{"compound": "CdZrMg", "space_group": "P4/nmm", "method": "r²SCAN", "volume [Å³/atom]": 21.7}
{"compound": "InY₃N", "space_group": "Pm3̄m", "system": "same cell size and shape as Y₃TiN", "method": "r2SCAN+SOC", "remark": "doubtful", "density of states within about 0.2 eV of the Fermi level [states/eV per atom]": 0.401}
{"compound": "In2PAs", "space_group": "P3m1", "method": "r²SCAN", "theoretical smallest direct gap [eV]": 0.531}
{"compound": "Cu3CS4", "space_group": "I-42m", "method": "BEEF-vdW", "energy of formation [eV/atom]": -0.01}
{"compound": "Mn₂LaBaS₅", "space_group": "P4/mmm", "method": "r²SCAN", "remark": "doubtful: it includes the strain energy of another functional's geometry", "energy of formation [eV/atom]": -1.72}
{"compound": "Ta3Fe5", "space_group": "R32", "method": "MACE-MPA-0 (machine-learned potential)", "energy of formation [eV/atom]": -0.03}
{"compound": "AlIrBaO₆", "space_group": "P312", "method": "N12", "volume [Å³/atom]": 14.1}
{"compound": "Hg₃MgS₂Se₂", "space_group": "R3m", "method": "OFR2", "density of states within about 0.2 eV of the Fermi level [states/eV per atom]": 0.423}
{"compound": "P3Cl14Br", "space_group": "I4/m", "method": "HSE06", "energy of formation [eV/atom]": -0.63}
{"compound": "Al₈Cu₃NiRu₄", "space_group": "Amm2", "system": "-0.5% (010) biaxial strain", "method": "r²SCAN", "volume [Å³/atom]": 12.9}
{"compound": "MAX-phase GaV₂C", "system": "+1% axial strain in the [11̄00] direction", "method": "PET-MAD-S 1.6 (machine-learned potential)", "energy relative to the unstrained cell [meV/atom]": 0.876, "uniaxial stress, positive in tension [GPa]": 2.414}
{"compound": "C12H4F4Cl2O2", "space_group": "P-1", "system": "at 4 GPa", "method": "PET-OMat-S+D3(BJ) (machine-learned potential)", "remark": "without LO-TO splitting", "top optical phonon [cm-1]": 3193}